Computed values

AgBr₆Ca₂Na in R3 was studied in r²SCAN+rVV10, where its nearest-neighbour bond length d(Ag–Br) equals 2.81 Å, its nearest-neighbour bond length d(Na–Br) equals 2.85 Å and its nearest-neighbour bond length d(Ca–Br) equals 2.86 Å.

AsInNi₆ in P4/mmm was studied in r²SCAN, where its interband imaginary permittivity ε″ at 3 eV equals 9.9 and its interband imaginary permittivity ε″ at 5 eV equals 8.7.

Within r²SCAN, AlPt₆Y₂ in C2/m (remark: metallic, and in good metals electrons carry most of the heat) is found to have a Pugh's ratio B/G of 2.93, a longitudinal sound velocity of 4.17 km/s, a vt of 2.02 km/s, an average sound velocity of 2.27 km/s, a TD of 258 K and a minimum lattice thermal conductivity of 0.66 W/m-K.

BaCo₂P₂ in I4/mmm was studied in r²SCAN, where its average Ba Bader charge equals 1.30 e, its average Co Bader charge equals 0.15 e and its average P Bader charge equals -0.80 e.

Within r²SCAN, Au₂Cu₅Pt₂ in C2/m is found to have a plasma energy of 5.72 eV, a root mean square (RMS) electron velocity on the Fermi surface of 7.60 ×10⁵ m/s, a ρλ of 12.2 ×10⁻¹⁶ Ω m², a minimum plasma frequency of 5.29 eV, a largest principal value of ωp of 6.17 eV and a ρ0λ along the best axis of 10.9 ×10⁻¹⁶ Ω m².

CeK₃La₃Se₈ in R3̄m was studied in r²SCAN with spin–orbit coupling, where its SOC-induced valence-band spin splitting equals 0.00 meV, its valence-band spin-splitting coefficient α equals 0.00 eV Å, its energy separation of the spin-split conduction bands equals 0.00 meV and its CB spin-splitting coefficient α equals 0.00 eV Å.

Pt₂YZn₃ in P6/mmm was studied in r²SCAN (remark: metallic, and in good metals electrons carry most of the heat), where its Pugh's ratio B/G equals 2.53, its longitudinal sound velocity equals 4.37 km/s, its vt equals 2.22 km/s, its average sound velocity equals 2.49 km/s, its TD equals 288 K and its minimum lattice thermal conductivity equals 0.74 W/m-K.

Within r²SCAN+U, BaMnMoO6 in P312 is found to have an average on-site plus induced spin moment μs per Mn of 3 Bohr magnetons.

Within r²SCAN+rVV10, the Mössbauer hyperfine parameters of 155Gd in CeGdSe₃ in Pnma is found to have an isomer shift δ at the Gd site referred to a source embedded in SmPd₃ of 0.56 mm/s, an electric quadrupole interaction parameter eQV_zz for gadolinium of -2.48 mm/s, a principal component of the electric field gradient at the gadolinium site of -5.63 ×10²¹ V/m² and a Gd-site field-gradient asymmetry parameter of 0.46.

Within r²SCAN, As₂Ge₂NbTi in P4mm is found to have a CIELAB lightness L* of 76, an a* value of 1, a b* (CIELAB color) of -4 and a CIELAB chroma C* of 4.

CoGaMn₂N in C2/m was studied in r²SCAN, where its shear modulus μ equals 76.0 GPa, its E-modulus equals 192 GPa, its Poisson's ratio equals 0.26, its density ρ equals 7.12 g/cm³, its bulk modulus (K) equals 136 GPa and its universal elastic anisotropy index equals 0.19.

Li3Cd2AuO6 in C2/m was studied in r²SCAN, where its energy separation ΔE to the next valence band equals 0.07 eV.

O₆SrV₂ in C222 was studied in HSE06, where its calculated energy band gap equals 4.37 eV.

GaMg₂ in P6̄2c was studied in r²SCAN, where its electron occupation of the 4s subshell per gallium atom equals 1.6, its occupied Ga 4s band center relative to the Fermi level equals -6.37 eV, its electron occupation of the 4p subshell per gallium atom equals 3.6 and its occupied Ga 4p band center relative to the Fermi level equals -2.51 eV.

Within r²SCAN, AlC₂CuV₄ in P6̄m2 is found to have a Fermi-level DOS projected onto V 3d orbitals (per eV per V atom) of 1.00, a Fermi-level DOS projected onto Cu 3d orbitals (per eV per Cu atom) of 0.27, a Fermi-level DOS projected onto Al 3p orbitals (per eV per Al atom) of 0.060 and a Fermi-level DOS projected onto C 2p orbitals (per eV per C atom) of 0.040.

Br₆CaMnTl in P3̄ was studied in r²SCAN+U+rVV10, where its nearest-neighbour bond length d(Mn–Br) equals 2.57 Å, its nearest-neighbour bond length d(Ca–Br) equals 2.81 Å and its nearest-neighbour bond length d(Tl–Br) equals 2.82 Å.

B₂Ba₃S₆ in C2/m was studied in r²SCAN+rVV10, where its principal component of the electric field gradient at the boron site equals 2.34 ×10²¹ V/m², its B-site field-gradient asymmetry parameter equals 0.27, its magnitude of the B quadrupole coupling constant equals 2.29 MHz and its highest B NQR frequency equals 1.16 MHz.

C₃H₇O₂N in P1̄ was studied in r²SCAN+rVV10, where its electron band mass equals 3.40 m₀.

Within r²SCAN+rVV10, C₄H₇ON in P1̄ is found to have a 11 component of the elastic stiffness tensor in Voigt notation of 26.7 GPa, a 12 component of the elastic stiffness tensor in Voigt notation of 7.8 GPa, a 13 component of the elastic stiffness tensor in Voigt notation of 14.4 GPa, a 22 component of the elastic stiffness tensor in Voigt notation of 26.4 GPa, a 23 component of the elastic stiffness tensor in Voigt notation of 6.8 GPa and a 33 component of the elastic stiffness tensor in Voigt notation of 21.9 GPa.

Within r²SCAN, GeLa₂Si₂ in C2/m is found to have an electron occupation of the 4p subshell per germanium atom of 2.7, an occupied Ge 4p band center relative to the Fermi level of -3.32 eV, an electron occupation of the 3p subshell per silicon atom of 2.8 and an occupied Si 3p band center relative to the Fermi level of -2.92 eV.

LaNRu₂Si₂ in I4/mmm was studied in r²SCAN, where its unscreened free-carrier plasma energy ħω_p equals 2.71 eV, its lowest plasmon energy equals 17.30 eV, its absorptance averaged over the solar spectrum in the opaque limit equals 53 %, its T_vis of a 10 nm film equals 32 %, its energy width ΔE of the hyperbolic window equals 0.00 eV and its mean ε2 over 800–2500 nm (interband only, no Drude term) equals 25.

Within r²SCAN+rVV10 shifted to the HSE06 gap, ClGaP in R3̄m is found to have a calculated absorption onset relative to the band gap of 1.24 eV, an energy at which direct absorption first reaches 10 per micrometre of 3.78 eV, an α_dir(589 nm) of 0.19 per μm and an ideal solar cell efficiency η (thickness L = 0.5 μm, direct absorption) of 6.9 %.

Within r²SCAN+U, Br₂Cl₄PuTl₂ in C2/m is found to have a nearest-neighbour bond length d(Pu–Cl) of 2.60 Å, a nearest-neighbour bond length d(Pu–Br) of 2.77 Å and a nearest-neighbour bond length d(Tl–Cl) of 3.26 Å.

Within r²SCAN, CGa₂La₂Ru₂ in C2/m is found to have a 11 component of the elastic stiffness tensor in Voigt notation of 97.2 GPa, a 12 component of the elastic stiffness tensor in Voigt notation of 72.0 GPa, a 13 component of the elastic stiffness tensor in Voigt notation of 41.8 GPa, a 22 component of the elastic stiffness tensor in Voigt notation of 160 GPa, a 23 component of the elastic stiffness tensor in Voigt notation of 59.3 GPa and a 33 component of the elastic stiffness tensor in Voigt notation of 153 GPa.